First-principles data

According to r2SCAN meta-GGA, a two-dimensional crystal of niobium disulfide has a WF of 5.4 eV.
At the DFT-LDA level, a two-dimensional crystal of cobalt ditelluride (two stacked monolayers, same orientation, tellurium above deeper-lying tellurium) shows a WF of 5.0 eV.
According to PBE+D3(BJ), a sheet of GaCBr (two layers, turned 180°, Br over Ga) has a WF of 5.5 eV.
According to PBE+D3(BJ), a two-dimensional crystal of Zn2AsBr (parallel bilayer, Br-on-Zn stacking) (remark: doubtful) has a WF of 4.0 eV.
According to MS2, a two-dimensional crystal of SbGaSe2Te (two monolayers stacked with a 180° twist, selenium above selenium) (remark: doubtful) has a WF of 4.3 eV.
According to rev-vdW-DF2, a sheet of TaSSe (two layers, parallel, Se over a hollow) (remark: doubtful) has a WF of 5.8 eV.
At the DFT-LDA level, a two-dimensional crystal of cobalt(II) iodide (two monolayers stacked with a 180° twist, iodine above iodine) shows a WF of 4.8 eV.
According to optB86b-vdW, a two-dimensional crystal of HfSTe (bilayer, 180° twist, S on top of Hf) (remark: doubtful) has a WF of 4.8 eV.
At the DFT-LDA level, a two-dimensional crystal of silicon ditelluride (two monolayers stacked with a 180° twist, tellurium above tellurium) shows a WF of 4.9 eV.
According to DFT-LDA, a sheet of PtTe has a WF of 4.8 eV.
According to DFT (PBE), a sheet of VTeSe (two layers, turned 180°, Se over a hollow) (remark: doubtful) has a WF of 4.7 eV.
At the DFT-LDA level, a two-dimensional crystal of titanium diselenide (two stacked monolayers, same orientation, selenium above deeper-lying selenium) shows a WF of 5.6 eV.
At the DFT-LDA level, a sheet of C (two layers, parallel, C over C) (remark: doubtful) shows a WF of 4.5 eV.
According to DFT-LDA, a sheet of TaSTe (two layers, turned 180°, S over Te) (remark: doubtful) has a WF of 4.3 eV.
According to PBE+D3(BJ), a sheet of In2Te3 (two layers, turned 180°, Te over Te) has a WF of 5.3 eV.
According to DFT-LDA, a two-dimensional crystal of MoSTe (untwisted bilayer, S facing a hollow of the other layer) (remark: doubtful) has a WF of 3.5 eV.
At the PBE+D3(BJ) level, a two-dimensional crystal of VPO3 (two monolayers stacked with a 180° twist, oxygen above oxygen) (remark: doubtful: the run may have ended in a false, metastable or unconverged electronic or spin state) shows a WF of 4.5 eV.
At the rev-vdW-DF2 level, a two-dimensional crystal of Ta2SiS2 shows a WF of 5.3 eV.
According to DFT (PBE), a two-dimensional crystal of NbOS (remark: doubtful) has a WF of 6.0 eV.
At the PBE+D3(BJ) level, a two-dimensional crystal of tantalum disulfide (parallel bilayer, S-on-Ta stacking) shows a WF of 5.9 eV.
At the PBE+D3(BJ) level, a two-dimensional crystal of Cd2PCl (2L, parallel orientation, Cd eclipsing Cd) (remark: doubtful) shows a WF of 4.5 eV.
At the DFT (PBEsol) level, a sheet of HfTe2 (two layers, turned 180°, Te over Hf) (remark: doubtful) shows a WF of 4.8 eV.
At the optB88-vdW level, a two-dimensional crystal of HfSeTe (bilayer, 180° twist, Te on top of Hf) (remark: doubtful) shows a WF of 5.1 eV.
At the DFT (PBE) level, a sheet of SrPbPI (two layers, parallel, Pb over I) (remark: doubtful) shows a WF of 6.1 eV.